Calculations on Hg substituting for Cd (site 1 of 3) in Cd3SbBr3 (Pm) (1 in 12) with r2SCAN yield a cell length a of 7.401 Å, a length of lattice vector b of 4.785 Å, a unit-cell edge length c of 7.389 Å, an average of the 4 shortest interatomic distances from the doping site of 2.983 Å and a relative change in volume per atom of -1.436 %. With r2SCAN, we obtain for a vanadium substitutional on Ti in tetragonal In₃Ti₂ (P4/m) (substituted fraction x = 1/12) a cell length a of 6.766 Å, a unit-cell edge length c of 4.311 Å, an average of the 12 shortest interatomic distances from the doping site of 3.023 Å and a relative change in volume per atom of -0.006 %.